{"compound": "Ni3O4(111) surface", "space_group": "Cmmm", "system": "terminated by Ni over O, from the bulk band edges", "method": "r2SCAN+U", "E_vac − E_CBM [eV]": 4.46}
{"compound": "hydrogen iodate(001) surface", "space_group": "P212121", "system": "terminated by O over I, from the bulk band edges", "method": "r2SCAN+rVV10", "E_vac − E_CBM [eV]": 4.38}
{"compound": "Ba4FeTaO8(010) surface", "space_group": "Cmmm", "system": "terminated by Ba2O2 over FeTaO4, from the bulk band edges", "method": "r2SCAN+U", "E_vac − E_CBM [eV]": 0.94}
{"compound": "BiNbO4", "space_group": "Pnna", "system": "(010) surface, ending in half a plane of Bi over O, from the bulk band edges", "method": "hybrid DFT (HSE06)", "E_vac − E_CBM [eV]": 1.56}
{"compound": "LiCaUF8(101) surface", "space_group": "I-4", "system": "terminated by F over F and CaF, from the bulk band edges", "method": "r2SCAN+U", "E_vac − E_CBM [eV]": 5.40}
{"compound": "Sr3(BO3)P", "space_group": "P63/mmc", "system": "(10-11) surface, ending in half a plane of P over Sr, from the bulk band edges", "method": "DFT (r2SCAN)", "E_vac − E_CBM [eV]": 0.39}
{"compound": "MgMoN2", "space_group": "P63/mmc", "system": "(10-11) surface, ending in Mo over N, from the bulk band edges", "method": "hybrid DFT (HSE06)", "E_vac − E_CBM [eV]": 2.59}
{"compound": "Mg3Fe4V6O24(010) surface", "space_group": "P-1", "system": "terminated by O (out of FeO3) over FeO2 (out of FeO3) and V, from the bulk band edges", "method": "hybrid DFT (HSE06)", "E_vac − E_CBM [eV]": 4.80}
{"compound": "HfTi2Ni4Sb4(001) surface", "space_group": "I-42m", "system": "terminated by 2 Ni over Sb, from the bulk band edges", "method": "hybrid DFT (HSE06)", "E_vac − E_CBM [eV]": 3.58}
{"compound": "Tl2Sn2S3(110) surface", "space_group": "C2/c", "system": "terminated by Tl over S, from the bulk band edges", "method": "hybrid DFT (HSE06)", "E_vac − E_CBM [eV]": 3.49}
{"compound": "europium aluminium borate(110) surface", "space_group": "C2", "system": "terminated by O over O and Al, from the bulk band edges", "method": "hybrid DFT (HSE06)", "E_vac − E_CBM [eV]": 5.79}
{"compound": "SnSiO3", "space_group": "P2/c", "system": "(001) surface, ending in half a plane of O over O, O and Sn2O, from the bulk band edges", "method": "hybrid DFT (HSE06)", "E_vac − E_CBM [eV]": 2.67}